First-principles data

compound, symmetry, case, functional, remark, result
A15 Ti3Ir, Pm-3n, -, vdW-DF, -, density of states within about 0.4 eV of the Fermi level 1.365 states/eV per atom
Ba4SrSn3O12, Im-3m, "H(i)^0 defect, 40-atom cell", r²SCAN, -, density of states within about 0.4 eV of the Fermi level 0.723 states/eV per atom
FePtPdCu, I-4m2, "neutral Pd-on-Pt antisite, 32-atom cell", mBEEF, -, density of states within about 0.4 eV of the Fermi level 0.430 states/eV per atom; spin polarisation near the Fermi level -39.47 %; net spin moment of the cell 31.85 μB; largest spin moment on one atom 3.419 μB
Cu9ZnGa2, P4/mmm, "Va(Cu)^0 defect (site 4 of 4), 48-atom cell", SG4, -, density of states within about 0.4 eV of the Fermi level 0.294 states/eV per atom
CoNiCu2, P3m1, -, HSE, -, density of states within about 0.4 eV of the Fermi level 0.398 states/eV per atom; spin polarisation near the Fermi level -42.36 %; largest spin moment on one atom 2.130 μB
MgPd7Te2, Fmmm, -, GGA-PBEsol, -, density of states within about 0.4 eV of the Fermi level 0.438 states/eV per atom
SrRhZnIn, R3m, -, r²SCAN, -, density of states within about 0.4 eV of the Fermi level 0.511 states/eV per atom
SbSe, Cm, -, r2SCAN+D3(BJ), -, density of states within about 0.4 eV of the Fermi level 0.132 states/eV per atom
Zr2Ta2MoC5, C2/m, "Va(C)^0 defect (next to 6 Ta), 30-atom cell", optB88-vdW, -, density of states within about 0.4 eV of the Fermi level 0.302 states/eV per atom
Cu3Au-type TiPt3, -, -, MVS, -, density of states within about 0.4 eV of the Fermi level 0.784 states/eV per atom
Pt2Si, P31m, "Rh(Pt) defect (11-fold site), 1 in 18", GGA-PBEsol, -, density of states within about 0.4 eV of the Fermi level 0.270 states/eV per atom
TaMn2B4, Immm, "C(B) defect (3-fold site), 1 in 20", r²SCAN, -, density of states within about 0.4 eV of the Fermi level 0.270 states/eV per atom; spin polarisation near the Fermi level -13.78 %; net spin moment of the cell 23.09 μB; largest spin moment on one atom 2.502 μB
InGa5N5Sb, P3m1, "P(N) defect (site 3 of 5), 1 in 15", r²SCAN, -, density of states within about 0.4 eV of the Fermi level 0.117 states/eV per atom
Mg2CuGa8, Cmmm, -, r²SCAN, -, density of states within about 0.4 eV of the Fermi level 0.328 states/eV per atom
Mg2Pt5Au, Pbam, "Va(Au)^0 defect, 32-atom cell", optB88-vdW, -, density of states within about 0.4 eV of the Fermi level 0.746 states/eV per atom
Ti4TaRu3Cu2, Cm, -, SG4, -, density of states within about 0.4 eV of the Fermi level 0.685 states/eV per atom
perovskite YTiO3, Pnma, -, GGA-PBEsol, -, density of states within about 0.4 eV of the Fermi level 0.390 states/eV per atom; spin polarisation near the Fermi level 64.10 %
D88 Zr5Si3, -, "In(Zr) defect (15-fold site), 1 in 20", optB88-vdW, -, density of states within about 0.4 eV of the Fermi level 0.566 states/eV per atom
ordered Ta0.5Nb0.5Pt7, P4/mmm, "Va(Pt)^0 defect (site 5 of 5), 32-atom cell", r²SCAN, -, density of states within about 0.4 eV of the Fermi level 0.781 states/eV per atom
MnCo5, Amm2, -, DFT-LDA, doubtful, density of states within about 0.4 eV of the Fermi level 1.461 states/eV per atom; spin polarisation near the Fermi level 2.40 %; largest spin moment on one atom 1.246 μB
BaPt4In, F-43m, "Va(In)^0 defect, 24-atom cell", r2SCAN+SOC, -, density of states within about 0.4 eV of the Fermi level 0.463 states/eV per atom
Ca2RhPdSn4, Amm2, "Sn(Pd)^0 defect, 32-atom cell", r2SCAN+SOC, -, density of states within about 0.4 eV of the Fermi level 0.360 states/eV per atom
ordered Sr0.5Ca1.5Zn, P4mm, "Va(Sr)^0 defect, 24-atom cell", GGA-PBEsol, -, density of states within about 0.4 eV of the Fermi level 0.885 states/eV per atom
Nb6PtAg, Pm-3, "Ni(Pt) defect, 1 in 4", AM05, -, density of states within about 0.4 eV of the Fermi level 1.075 states/eV per atom
Au4In, C2/m, -, GGA-PBEsol, -, density of states within about 0.4 eV of the Fermi level 0.295 states/eV per atom
WTi3O8, Pmm2, "neutral O vacancy (site 4 of 6), 24-atom cell", HSE, "doubtful: the average over energy may be far from the value at the Fermi level itself, and can even change the other way", density of states within about 0.4 eV of the Fermi level 0.161 states/eV per atom
W3VS6Se2, Imm2, "Se(W)^0 defect (next to 6 S), 24-atom cell", TM, -, density of states within about 0.4 eV of the Fermi level 0.269 states/eV per atom
La2NiCuGe2, P-6m2, "Zr(La) defect, 1 in 8", r²SCAN, -, density of states within about 0.4 eV of the Fermi level 0.613 states/eV per atom
ScRh3Si7, R-3c, "Sn(Si) defect (9-fold site), 1 in 28", r2SCAN+SOC, -, density of states within about 0.4 eV of the Fermi level 0.191 states/eV per atom
SrAg3Al2, P6/mmm, "La(Sr) defect, 16.7% La", r²SCAN, -, density of states within about 0.4 eV of the Fermi level 0.448 states/eV per atom
Ti2Ni9Sb, P4/mmm, "Pb(Sb) defect, 1 in 4", rev-vdW-DF2, -, density of states within about 0.4 eV of the Fermi level 0.464 states/eV per atom
D03 Fe3Ge, -, "Cd(Fe) defect (next to 8 Fe), 1 in 24", GGA-PBEsol, -, density of states within about 0.4 eV of the Fermi level 0.973 states/eV per atom; spin polarisation near the Fermi level -7.19 %; net spin moment of the cell 37.44 μB; largest spin moment on one atom 2.599 μB